Q: What does DD-PBE0 on HSE06 geometries give for aluminum at the hafnium position next to tantalum at the hafnium position in m-HfO2 (charge +1, spin 1/2, about C1 symmetry, nucleus: Hf with 7 O at 2.03 to 2.28 Å, 2.28 Å from the atom with the most spin) (remark: a lower, rearranged state exists; the isotropic part lacks core polarization)?
A: The ¹⁷⁷Hf Fermi contact hyperfine interaction is -14.3 MHz and the dipolar ¹⁷⁷Hf hyperfine coupling constant T (A∥ = a_iso + 2T) is -0.73 MHz.

Task: estimate the DD-PBE0 on HSE06 geometries result for Al on Hf's site next to W on Hf's site in HfZrO4 [Pc] (polar orthorhombic phase, Hf and Zr in alternate (001) planes, charge -1, spin 1, about C1 symmetry, nucleus: Hf with 7 O at 2.05 to 2.26 Å, 3.54 Å from the atom with the most spin) (remark: hardly checked against measurements for such a metal; the isotropic part lacks core polarization).
Answer: ¹⁷⁷Hf Fermi contact hyperfine interaction 3.82 MHz and dipolar ¹⁷⁷Hf hyperfine coupling constant T (A∥ = a_iso + 2T) 0.25 MHz

Q: What does PBEsol on HSE06 geometries give for Ti on Hf's site next to Y on Hf's site in HfSiO4 [I41/amd] (charge 0, spin 1/2, about C1 symmetry, nucleus: Hf with 8 O at 2.08 to 2.69 Å, 4.74 Å from the atom with the most spin) (remark: the isotropic part lacks core polarization)?
A: The ¹⁷⁷Hf Fermi contact hyperfine interaction is -4.42 MHz and the dipolar ¹⁷⁷Hf hyperfine coupling constant T (A∥ = a_iso + 2T) is 0.73 MHz.